Calculated properties

Crystal; Space group; Case; Theory; Remark; Result
Al2O3; R-3c, No. 167; corundum structure, equibiaxial tensile strain in the (10-10) plane, out-of-plane stress relaxed; HSE06 on r²SCAN geometries; "past the first instability in r2SCAN; on a coarse k-mesh that may miss the band edges"; E_g at the highest stress reached with r2SCAN 5.44 eV
Si3N4; P63/m; cleavage on the (10-11) plane, β-Si3N4-type structure, cut between atomic planes 0.26 Å apart, with N outermost on both sides; r2SCAN meta-GGA; on a k-mesh that may miss the band edges; "calculated band gap at a rigid opening of 1.4 Å 0.72 eV; calculated band gap at a rigid opening of 1.9 Å 0.20 eV; calculated band gap at a rigid opening of 2.6 Å 0.24 eV; calculated band gap at a rigid opening of 3.6 Å 0.27 eV"
(012) twinning interface in monoclinic ZrO2; -; -; DFT (PBEsol); "from thin grains and few k-points, so it can be tenths of an eV off; the two grains' band edges are offset, which narrows the gap; a lower structure may exist; may depend on the cell's size"; calculated bandgap 3.38 eV
GaN; P6_3mc, No. 186; wurtzite phase, under pure shear stress on the (11-22) plane in the [11-2-3] direction; r2SCAN meta-GGA; on a k-mesh that may miss the band edges; "calculated energy gap E_g at a shearing strain of 0% 2.31 eV; calculated energy gap E_g at a shearing strain of 1.4% 2.31 eV; calculated energy gap E_g at a shearing strain of 3.5% 2.26 eV; calculated energy gap E_g at a shearing strain of 7% 2.17 eV; calculated energy gap E_g at a shearing strain of 10.5% 2.06 eV; calculated energy gap E_g at a shearing strain of 14% 1.95 eV"
Σ13 (431)[-111] symmetric tilt grain boundary in rock-salt MgO; -; -; HSE06 hybrid DFT; from thin grains and few k-points, so it can be tenths of an eV off; "calculated bandgap 4.83 eV; highest occupied level relative to the bulk valence band maximum 0.47 eV; energy of the lowest empty state relative to the bulk conduction-band edge -1.25 eV"
Si; Fd-3m, No. 227; pure shear stress on the (111) plane in the [1-10] direction; r2SCAN meta-GGA; on a coarse k-mesh that may miss the band edges; E_g at the highest stress reached with r2SCAN 0.00 eV
(102) twinning interface in monoclinic HfO2; -; -; HSE06 hybrid DFT; from thin grains and few k-points, so it can be tenths of an eV off; "calculated bandgap 5.79 eV; highest occupied level relative to the bulk valence band maximum -0.03 eV; energy of the lowest empty state relative to the bulk conduction-band edge 0.09 eV"
AlN; P6_3mc, No. 186; ordered alloy with Cd substituting for 1 of 8 Al atoms, wurtzite, charge-neutral Al7CdN8 supercell, space group P3m1, uniaxial tension along [0001], other stress components relaxed; r2SCAN meta-GGA; on a coarse k-mesh that may miss the band edges; E_LUMO − E_HOMO at the r²SCAN σ_max (0 in case of carrier doping by the impurity) 0.00 eV
Ge; Fd-3m, No. 227; pure shear stress on the (111) plane in the [11-2] direction; HSE06 on r²SCAN geometries; on a coarse k-mesh that may miss the band edges; E_g at the highest stress reached with r2SCAN 0.00 eV